Simulation summary

Pd$_{3}$Se(110) slab (space group Cmcm, orthorhombic), 13.6 Å thick film / r2SCAN meta-GGA / E$_{surf}$: 1.1 J m⁻²
Sn$_{3}$Ge$_{4}$C(11-20) slab (space group P3m1, trigonal), 6.1 Å thick film / HSE06 hybrid DFT / workfunction: 4.3 eV
VNi2Ga (space group I4/mmm), (100) surface, 3.9 Å film / GGA-PBEsol / N(E) within ~0.2 eV of E$_{F}$: 0.815 states/eV per atom
Nb$_{4}$N$_{5}$(110) slab (space group I4/m, tetragonal), 9.7 Å thick film / GGA-PBEsol / workfunction: 3.6 eV